Computed values

We ran LDA on HfO2 (polar orthorhombic Pca2₁) doped with Sr on 3.12% of the cation sublattice and charge-balanced by vacancies on 1.56% of O sites ((001)-oriented film at -1% epitaxial strain, biaxial, one Hf31SrO63 special quasirandom structure, uniform switching through the t-phase) (remark: not checked against measurements; the tetragonal structure is distorted) and found that its polarization switching barrier is 69.0 meV per formula unit, its reaction energy of polarization switching, E_final − E_initial, without dopant rearrangement is 31.3 meV per formula unit and its spontaneous polarisation along c, taken as half the switched charge is 54.3 μC cm⁻².